At the PBE level, the (100) face of BaSeO4 (barium selenate) (No. 62) (slab thickness = 4.6 Å) shows a calculated band gap of 3.98 eV.